gas-phase abstraction Nb((CH3)3CN)(N(CH3)2)3 + H → Nb(CH3C(CH2)(CH3)N)(N(CH3)2)3 + H2 by ωB97X-D3(BJ) -> reaction entropy at 298 K and 1 bar 43.1 J/(mol K), zero-point contribution to the reaction enthalpy -13.0 kJ/mol
protolytic elimination of HF from TaF$_{5}$ + HCl to form TaClF$_{4}$ in the gas phase by ωB97X-D3(BJ) -> reaction entropy at 298 K and 1 bar 5.7 J/(mol K), zero-point contribution to the reaction enthalpy 4.3 kJ/mol
gas-phase silylation Ru(EtCp)(dmpd) + SiH4 → Ru(SiH3)(dmpd) + EtCpH, EtCpH: 1-ethylcyclopentadiene, dmpd: 2,4-dimethylpentadienyl by ωB97X-D3(BJ) -> reaction entropy at 298 K and 1 bar 68.5 J/(mol K), zero-point contribution to the reaction enthalpy 1.5 kJ/mol
homogeneous gas-phase silylation step HfI$_{4}$ + Si$_{2}$H$_{6}$ → Hf(SiH$_{3}$)I$_{3}$ + SiH$_{3}$I by ωB97X-D3(BJ) -> reaction entropy at 298 K and 1 bar 25.6 J/(mol K), zero-point contribution to the reaction enthalpy -0.5 kJ/mol